Computed values

C8H12FeK2N12 (R-3)
functional: DFT-HSE06
ion-clamped dielectric constant: 2.48
optical index n: 1.57
birefringence Δn: 0.096
sub-bandgap reflectance: 0.050
electronic polarisability: 32.5 Å³ per formula unit

Ca2Cu(PO4)2 (P-1)
functional: r2SCAN and HSE06
ion-clamped dielectric constant: 2.69
vibrational part of the static dielectric constant: 3.97
optical index n: 1.64
birefringence Δn: 0.085
sub-bandgap reflectance: 0.059
electronic polarisability: 14.5 Å³ per formula unit

Pt₃CrO₈ (P6₃mc, no. 186)
functional: DFT-HSE06
ion-clamped dielectric constant: 9.95
optical index n: 3.15
birefringence Δn: 0.555
sub-bandgap reflectance: 0.269
electronic polarisability: 24.7 Å³ per formula unit

CaTi₄O₈ (P1̄, no. 2)
functional: DFT-HSE06
ion-clamped dielectric constant: 4.10
optical index n: 2.03
birefringence Δn: 0.588
sub-bandgap reflectance: 0.115
electronic polarisability: 21.0 Å³ per formula unit

SrTiSi3O9 (P-6c2)
functional: DFT-r2SCAN
ion-clamped dielectric constant: 3.09
vibrational part of the static dielectric constant: 7.46
optical index n: 1.76
birefringence Δn: 0.065
sub-bandgap reflectance: 0.076
electronic polarisability: 17.7 Å³ per formula unit

CsZnPO4 (Pna21)
functional: DFT-r2SCAN
remark: has imaginary modes
ion-clamped dielectric constant: 2.59
optical index n: 1.61
birefringence Δn: 0.015
sub-bandgap reflectance: 0.055
electronic polarisability: 9.74 Å³ per formula unit
highest infrared-active longitudinal optical mode frequency: 1165 cm-1

Co(SCN)₂ (C2/m, no. 12)
functional: DFT-HSE06
ion-clamped dielectric constant: 4.72
optical index n: 2.17
birefringence Δn: 0.771
sub-bandgap reflectance: 0.137
electronic polarisability: 13.8 Å³ per formula unit

K₂B₁₂H₁₂ (Fm3̄, no. 202)
functional: DFT-r2SCAN
ion-clamped dielectric constant: 2.56
vibrational part of the static dielectric constant: 1.80
optical index n: 1.60
birefringence Δn: 0.000
sub-bandgap reflectance: 0.053
electronic polarisability: 24.0 Å³ per formula unit

poitevinite (CuSO₄·H₂O)
functional: DFT-HSE06
ion-clamped dielectric constant: 2.75
optical index n: 1.66
birefringence Δn: 0.089
sub-bandgap reflectance: 0.061
electronic polarisability: 7.80 Å³ per formula unit

GaAlSb₂ (P4̄m2, no. 115)
functional: r2SCAN and r2SCAN+rVV10
ion-clamped dielectric constant: 12.4
vibrational part of the static dielectric constant: 1.24
optical index n: 3.52
birefringence Δn: 0.003
sub-bandgap reflectance: 0.311
electronic polarisability: 21.8 Å³ per formula unit

orthorhombic CsPbCl₃ (Pnma, no. 62)
functional: r2SCAN and r2SCAN+rVV10
ion-clamped dielectric constant: 3.52
vibrational part of the static dielectric constant: 12.0
optical index n: 1.88
birefringence Δn: 0.035
sub-bandgap reflectance: 0.093
electronic polarisability: 18.8 Å³ per formula unit

Al₃O₃N (R3̄m, no. 166)
functional: DFT-r2SCAN
ion-clamped dielectric constant: 3.38
vibrational part of the static dielectric constant: 6.60
optical index n: 1.84
birefringence Δn: 0.016
sub-bandgap reflectance: 0.087
electronic polarisability: 6.71 Å³ per formula unit

ZnAlSbTe (R3m, no. 160)
functional: DFT-HSE06
ion-clamped dielectric constant: 8.64
optical index n: 2.94
birefringence Δn: 0.020
sub-bandgap reflectance: 0.242
electronic polarisability: 19.7 Å³ per formula unit

BaReH₉ (Cmcm, no. 63)
functional: DFT-r2SCAN
ion-clamped dielectric constant: 3.56
vibrational part of the static dielectric constant: 7.18
optical index n: 1.89
birefringence Δn: 0.042
sub-bandgap reflectance: 0.094
electronic polarisability: 12.4 Å³ per formula unit

SrO₃ (Aea2, no. 41)
functional: DFT-r2SCAN
ion-clamped dielectric constant: 2.86
vibrational part of the static dielectric constant: 6.08
optical index n: 1.69
birefringence Δn: 0.075
sub-bandgap reflectance: 0.066
electronic polarisability: 5.20 Å³ per formula unit

FeGaSbO6 (C2/c)
functional: r2SCAN+U and HSE06
ion-clamped dielectric constant: 7.26
vibrational part of the static dielectric constant: 21.8
optical index n: 2.70
birefringence Δn: 1.495
sub-bandgap reflectance: 0.210
electronic polarisability: 15.6 Å³ per formula unit

alpha-UOF₄
functional: DFT-r2SCAN
ion-clamped dielectric constant: 2.57
optical index n: 1.60
birefringence Δn: 0.037
sub-bandgap reflectance: 0.054
electronic polarisability: 8.00 Å³ per formula unit
highest infrared-active longitudinal optical mode frequency: 924 cm-1

AgAsSe₃F₆ (C2/m, no. 12)
functional: DFT-HSE06
ion-clamped dielectric constant: 3.41
optical index n: 1.85
birefringence Δn: 0.179
sub-bandgap reflectance: 0.088
electronic polarisability: 19.5 Å³ per formula unit

Sr₂(Se₂O₅)(SeO₃) (P1̄, no. 2)
functional: DFT-HSE06
ion-clamped dielectric constant: 2.88
optical index n: 1.70
birefringence Δn: 0.152
sub-bandgap reflectance: 0.067
electronic polarisability: 20.3 Å³ per formula unit

NaMoP2O7 (P21/c)
functional: DFT-HSE06
ion-clamped dielectric constant: 2.82
optical index n: 1.68
birefringence Δn: 0.045
sub-bandgap reflectance: 0.064
electronic polarisability: 12.4 Å³ per formula unit

Ca5Se4S (Immm)
functional: r2SCAN and r2SCAN+rVV10
ion-clamped dielectric constant: 5.01
vibrational part of the static dielectric constant: 5.83
optical index n: 2.24
birefringence Δn: 0.001
sub-bandgap reflectance: 0.146
electronic polarisability: 34.4 Å³ per formula unit

Na₄OBr₂ (I4/mmm, no. 139)
functional: DFT-HSE06
ion-clamped dielectric constant: 2.73
optical index n: 1.65
birefringence Δn: 0.001
sub-bandgap reflectance: 0.061
electronic polarisability: 13.1 Å³ per formula unit

olivine-type Mn₂SiS₄
functional: DFT-HSE06
ion-clamped dielectric constant: 5.65
optical index n: 2.38
birefringence Δn: 0.105
sub-bandgap reflectance: 0.166
electronic polarisability: 20.0 Å³ per formula unit

MgHfF6 (Fm-3m)
functional: DFT-HSE06
ion-clamped dielectric constant: 1.88
optical index n: 1.37
birefringence Δn: 0.000
sub-bandgap reflectance: 0.024
electronic polarisability: 6.81 Å³ per formula unit